Simulation summary

crystal  case  method  remark  enthalpy relative to the separated reactants at 298 K [kJ mol⁻¹]
product complex for the gas-phase protonolysis reaction TaH2(CH3O)3 + H2 → TaH3(CH3O)2 + CH3OH  singlet  r2SCAN-D4//ωB97X-D3(BJ)  not checked against measurements  92.9